Calculated properties

HSE06 hybrid DFT run on Ba2SrCa (Cmm2, no. 35) (remark: doubtful) finished: average band velocity magnitude at E_F = 3.077 10⁵ m/s
HSE06 hybrid DFT run on Sn2AsS (R-3m, no. 166) (remark: doubtful) finished: average band velocity magnitude at E_F = 7.459 10⁵ m/s
SCAN+rVV10 run on MgSc2Ir (P4/mmm, no. 123), lattice fixed to that of MgSc2Ni (remark: doubtful) finished: average band velocity magnitude at E_F = 2.781 10⁵ m/s
WC+SOC run on Zr2TiAu (P4/mmm), on the lattice of Zr2TiCu (remark: doubtful) finished: average band velocity magnitude at E_F = 2.667 10⁵ m/s
LDA (VWN) run on Ti3In (Pm-3m, no. 221) (remark: doubtful) finished: average band velocity magnitude at E_F = 1.931 10⁵ m/s
DFT-LDA run on Sc2AgGa (Fm-3m, no. 225) finished: average band velocity magnitude at E_F = 2.430 10⁵ m/s
r2SCAN meta-GGA run on HfTiMoNi (P4mm, no. 99) (remark: doubtful) finished: average band velocity magnitude at E_F = 3.357 10⁵ m/s
LDA+SOC run on VNb2 (P-3m1, no. 164) (remark: doubtful) finished: average band velocity magnitude at E_F = 2.901 10⁵ m/s
r2SCAN meta-GGA run on Ta2SiGe (Amm2, no. 38) (remark: doubtful) finished: average band velocity magnitude at E_F = 5.270 10⁵ m/s
AM05 run on IrPt3 (Pm-3m, no. 221) (remark: doubtful) finished: average band velocity magnitude at E_F = 3.601 10⁵ m/s
r2SCAN meta-GGA run on LaAlSn (P-6m2) (remark: doubtful) finished: average band velocity magnitude at E_F = 3.334 10⁵ m/s
DFT-LDA run on ZnSi (R-3m, no. 166), lattice fixed to that of ZnAl (remark: doubtful) finished: average band velocity magnitude at E_F = 11.05 10⁵ m/s
LDA (VWN) run on RuCuGa2 (P4/mmm, no. 123) (remark: doubtful) finished: average band velocity magnitude at E_F = 5.239 10⁵ m/s
rev-vdW-DF2 run on Ba2ZnCu (P4/mmm, no. 123) (remark: doubtful) finished: average band velocity magnitude at E_F = 3.616 10⁵ m/s
DFT-LDA run on Sc2AuIn (P4/mmm), at 0.5 GPa (remark: doubtful) finished: average band velocity magnitude at E_F = 3.215 10⁵ m/s
AM05 run on Y2InC (R-3m, no. 166) finished: average band velocity magnitude at E_F = 3.002 10⁵ m/s
optPBE-vdW run on TaPd2 (Immm, no. 71), +2.4% isotropic strain within the (001) plane finished: average band velocity magnitude at E_F = 4.809 10⁵ m/s, energy relative to the unstrained structure = 19.04 meV/atom, average in-plane normal stress (+ tensile, − compressive) = 7.769 GPa
LAK run on InAl (Cmcm, no. 63) finished: average band velocity magnitude at E_F = 12.60 10⁵ m/s
DFT (PBEsol) run on L12 Pt3Ag (remark: doubtful) finished: average band velocity magnitude at E_F = 4.042 10⁵ m/s
DFT-LDA run on MoAl (Fd-3m) (remark: doubtful) finished: average band velocity magnitude at E_F = 4.518 10⁵ m/s
rMGGAC run on Hf2ZrRh (P4/mmm) (remark: doubtful) finished: average band velocity magnitude at E_F = 3.019 10⁵ m/s
r2SCAN meta-GGA run on In2SnPb (I-4m2), +1% uniaxial strain along [010] (remark: doubtful) finished: average band velocity magnitude at E_F = 10.04 10⁵ m/s
WC run on La2CuSi (Pmmm, no. 47) (remark: doubtful) finished: average band velocity magnitude at E_F = 3.231 10⁵ m/s
DFT (PBEsol) run on MoAl2Cu (P4/mmm, no. 123) (remark: doubtful) finished: average band velocity magnitude at E_F = 5.337 10⁵ m/s